DFT results

| crystal | case | method | remark | core-level Ru 3d5/2 binding energy (from the Fermi level, calibrated to one measured line) [eV] | core-level Ru 3d5/2 binding-energy shift (relative to the substrate's own line) [eV] |
|---|---|---|---|---|---|
| (2×2)-O/Ru(0001) (0.25 ML, hcp hollow) | surface Ru atom (bonded to O and 9 Ru, and to Si of the adsorbate; 1.0 Å below the adsorbate-free surface's top heavy atom; one of 2 alike) beside intact adsorbed SiH3, coverage 0.99 per nm² | RPBE ΔSCF on r2SCAN+rVV10 geometries | its lab check passed, but had no case like this; at best metastable, as a reacted form is lower | 279.96 | -0.04 |